formula; system; method; ionization potential [eV]
(110) chalcopyrite copper aluminum ditelluride surface; 10.8 Å film; PBEsol+D3; 5.0